Calculated properties

Within AM05, MoAlC (space group P4/nmm) is found to have an average DOS within approximately ±0.2 eV of the Fermi level of 0.482 states/eV per atom.